First-principles data

crystal & space group & case & functional & remark & result \\
\hline
Y$_{2}$CuAl & Fm$\bar{3}$m, No. 225 & - & r2SCAN & - & density of states N(E) averaged over approximately E$_{F}$ ± 0.2 eV 0.660 states/eV per atom; ⟨v$_{F}$⟩ 3.220 10⁵ m/s \\
RuPtGa$_{2}$ & P4/mmm, No. 123 & - & WC & - & density of states N(E) averaged over approximately E$_{F}$ ± 0.2 eV 0.300 states/eV per atom; ⟨v$_{F}$⟩ 5.415 10⁵ m/s \\
HfZrO & P3m1, No. 156 & applied [0001]–[1$\bar{1}$00] shear of +2.4% & HSE06 & - & density of states N(E) averaged over approximately E$_{F}$ ± 0.2 eV 0.211 states/eV per atom; ⟨v$_{F}$⟩ 7.136 10⁵ m/s \\
Cu$_{3}$Rh$_{4}$Ge$_{2}$ & P$\bar{3}$m1, No. 164 & - & MS0 & - & density of states N(E) averaged over approximately E$_{F}$ ± 0.2 eV 0.658 states/eV per atom \\
ScHf$_{3}$Nb$_{2}$ & P$\bar{6}$2m, No. 189 & - & rMS-RPBEl & - & density of states N(E) averaged over approximately E$_{F}$ ± 0.2 eV 1.207 states/eV per atom \\
Ni$_{2}$PdS$_{4}$ & Cmmm, No. 65 & - & LDA & - & density of states N(E) averaged over approximately E$_{F}$ ± 0.2 eV 0.559 states/eV per atom \\
NbO & R$\bar{3}$m, No. 166 & with the lattice vectors of VO & vdW-DF2 & - & density of states N(E) averaged over approximately E$_{F}$ ± 0.2 eV 0.423 states/eV per atom; ⟨v$_{F}$⟩ 7.981 10⁵ m/s \\
L12 Pt$_{3}$Ni & Pm$\bar{3}$m, No. 221 & applied [110]–[001] shear of +6.75% & r2SCAN & - & density of states N(E) averaged over approximately E$_{F}$ ± 0.2 eV 1.022 states/eV per atom; ⟨v$_{F}$⟩ 3.527 10⁵ m/s; spin polarisation in the vicinity of the Fermi level -30.79 %; maximum site-projected spin moment 1.049 Bohr magnetons; shear component of the stress tensor 6.702 GPa \\
MoTa$_{2}$VC$_{3}$ & R3m, No. 160 & - & r2SCAN & - & density of states N(E) averaged over approximately E$_{F}$ ± 0.2 eV 0.438 states/eV per atom \\
ZrPtPdIn & F$\bar{4}$3m, No. 216 & - & rMS-RPBEl & - & density of states N(E) averaged over approximately E$_{F}$ ± 0.2 eV 0.597 states/eV per atom; ⟨v$_{F}$⟩ 4.733 10⁵ m/s \\
LaCu$_{2}$Sn$_{3}$ & P6/mmm, No. 191 & with the lattice vectors of LaCu$_{2}$Ga$_{3}$ & SG4 & - & density of states N(E) averaged over approximately E$_{F}$ ± 0.2 eV 0.276 states/eV per atom \\
HfIrAu$_{2}$ & P4/mmm, No. 123 & - & PBEsol & - & density of states N(E) averaged over approximately E$_{F}$ ± 0.2 eV 0.671 states/eV per atom; ⟨v$_{F}$⟩ 3.436 10⁵ m/s; G$_{H}$ 64.55 GPa; VRH-averaged elastic modulus E 176.1 GPa; elastic stiffness coefficient c$_{11}$ 298.5 GPa; elastic stiffness coefficient c$_{12}$ 177.4 GPa \\
Zr$_{6}$MoW$_{3}$ & Amm2, No. 38 & - & SG4 & - & density of states N(E) averaged over approximately E$_{F}$ ± 0.2 eV 1.532 states/eV per atom \\
RuCuAl$_{6}$ & Fm$\bar{3}$m, No. 225 & - & HSE03 & doubtful & density of states N(E) averaged over approximately E$_{F}$ ± 0.2 eV 0.415 states/eV per atom \\
V$_{4}$Mo$_{3}$ & R$\bar{3}$m, No. 166 & - & PBEsol & - & density of states N(E) averaged over approximately E$_{F}$ ± 0.2 eV 0.846 states/eV per atom; G$_{H}$ 68.82 GPa; VRH-averaged elastic modulus E 188.0 GPa; elastic stiffness coefficient c$_{11}$ 318.2 GPa; elastic stiffness coefficient c$_{12}$ 183.2 GPa; elastic stiffness coefficient c$_{13}$ 198.2 GPa \\
Mo$_{2}$TaVC$_{4}$ & R$\bar{3}$m, No. 166 & - & SG4 & - & density of states N(E) averaged over approximately E$_{F}$ ± 0.2 eV 0.518 states/eV per atom \\
LaNiGe$_{2}$ & R$\bar{3}$m, No. 166 & - & PBEsol & - & density of states N(E) averaged over approximately E$_{F}$ ± 0.2 eV 0.365 states/eV per atom; ⟨v$_{F}$⟩ 5.320 10⁵ m/s; orientationally averaged unscreened plasma frequency 3.888 eV; in-plane Drude plasma frequency 3.928 eV; ħω_p,c 3.808 eV; ρ × λ (directional average) 19.39 10⁻¹⁶ Ω m² \\
W$_{3}$VN$_{4}$ & P3m1, No. 156 & - & AM05 & - & density of states N(E) averaged over approximately E$_{F}$ ± 0.2 eV 0.743 states/eV per atom; maximum site-projected spin moment 0.001 Bohr magnetons \\
WVC$_{2}$ & Amm2, No. 38 & - & PBEsol & - & density of states N(E) averaged over approximately E$_{F}$ ± 0.2 eV 0.712 states/eV per atom; G$_{H}$ 205.3 GPa; VRH-averaged elastic modulus E 515.3 GPa; Poisson's ratio ν$_{H}$ in the Hill approximation 0.255; longitudinal wave speed c$_{L}$ in a polycrystal 7.500 km/s; v$_{t}$ (polycrystal) 4.303 km/s \\
Fe$_{4}$Sn$_{3}$ & I4/mmm, No. 139 & - & PBEsol+SOC & - & density of states N(E) averaged over approximately E$_{F}$ ± 0.2 eV 0.787 states/eV per atom; maximum site-projected spin moment 2.492 Bohr magnetons; magnitude of the largest atomic orbital magnetic moment 0.075 Bohr magnetons \\
Ti$_{2}$Ag & I4/mmm, No. 139 & - & PBEsol & - & density of states N(E) averaged over approximately E$_{F}$ ± 0.2 eV 0.729 states/eV per atom; ⟨v$_{F}$⟩ 3.210 10⁵ m/s; orientationally averaged unscreened plasma frequency 3.992 eV; in-plane Drude plasma frequency 3.684 eV; ħω_p,c 4.546 eV; ρ × λ (directional average) 13.40 10⁻¹⁶ Ω m² \\
MgTiAuPd & F$\bar{4}$3m, No. 216 & - & r2SCAN+SOC & - & density of states N(E) averaged over approximately E$_{F}$ ± 0.2 eV 0.776 states/eV per atom; ⟨v$_{F}$⟩ 3.889 10⁵ m/s \\
NbTaMo$_{4}$ & P3m1, No. 156 & - & HISS & - & density of states N(E) averaged over approximately E$_{F}$ ± 0.2 eV 0.404 states/eV per atom \\
PdAuIn$_{2}$ & Fm$\bar{3}$m, No. 225 & - & SCAN & - & density of states N(E) averaged over approximately E$_{F}$ ± 0.2 eV 0.248 states/eV per atom; ⟨v$_{F}$⟩ 11.48 10⁵ m/s \\
CoAuCu & P3m1, No. 156 & +3% (11$\bar{2}$0) biaxial strain & WC & - & density of states N(E) averaged over approximately E$_{F}$ ± 0.2 eV 0.989 states/eV per atom; ⟨v$_{F}$⟩ 3.327 10⁵ m/s; spin polarisation in the vicinity of the Fermi level -69.53 %; maximum site-projected spin moment 1.738 Bohr magnetons; strain energy E$_{s}$ 19.91 meV per atom; avg. in-plane stress (+ = tension) 7.479 GPa \\
In2GaBSb2P2 & Pmm2 & - & LAK & - & density of states N(E) averaged over approximately E$_{F}$ ± 0.2 eV 0.129 states/eV per atom \\
Hf$_{3}$TiN$_{4}$ & Pmmm, No. 47 & - & r2SCAN+rVV10 & - & density of states N(E) averaged over approximately E$_{F}$ ± 0.2 eV 0.339 states/eV per atom \\
WTaRh$_{6}$ & P$\bar{6}$m2, No. 187 & - & r2SCAN+SOC & - & density of states N(E) averaged over approximately E$_{F}$ ± 0.2 eV 0.624 states/eV per atom \\
Ta$_{5}$Ni$_{2}$ & I4/mmm, No. 139 & with the lattice vectors of Ta$_{5}$Pd$_{2}$ & r2SCAN & - & density of states N(E) averaged over approximately E$_{F}$ ± 0.2 eV 0.993 states/eV per atom \\
Zr$_{2}$NbAg & P4/mmm, No. 123 & - & SCAN & - & density of states N(E) averaged over approximately E$_{F}$ ± 0.2 eV 1.000 states/eV per atom; ⟨v$_{F}$⟩ 3.580 10⁵ m/s \\
Er$_{2}$BiTe & R$\bar{3}$m, No. 166 & under 1.5 GPa & r2SCAN & doubtful: the run may have ended in a false, metastable or unconverged electronic or spin state & density of states N(E) averaged over approximately E$_{F}$ ± 0.2 eV 2.604 states/eV per atom; ⟨v$_{F}$⟩ 0.425 10⁵ m/s; spin polarisation in the vicinity of the Fermi level -96.71 %; maximum site-projected spin moment 2.479 Bohr magnetons \\
W$_{3}$N & P6$_{3}$22, No. 182 & - & LDA & - & density of states N(E) averaged over approximately E$_{F}$ ± 0.2 eV 0.532 states/eV per atom \\